DFT results

formula & system & theory & remark & IIR per cell (E ⊥ surface) [km/mol] \\
\hline
clean α-Al2O3(0001) surface & band of the antisymmetric C-H stretch of CH3 bonded to Si (the higher in wavenumber of 2 such; 3 modes per cell) at the reacting site after the step SiMe3(NMe2) → SiMe3* + NMe2*, cell covering 1.4 square nanometres & r2SCAN+rVV10 & not checked against measurements; the product may have lower forms & 0.5 \\
Si(110) surface with all other sites capped by H & band of the torsion of SiH bonded to Ge (mixed with the bend of H bonded to two Si; one mode per cell) at the reacting site after the step SiH3* → SiH* + H2(g) (at two bonded surface atoms (Ge-SiH3 and Ge-H)), cell covering 1.3 square nanometres & r2SCAN+rVV10 & not checked against measurements; this method's intensities are noisy on Si and Ge, and weak ones by twofold or more; the product may have lower forms & 1.9 \\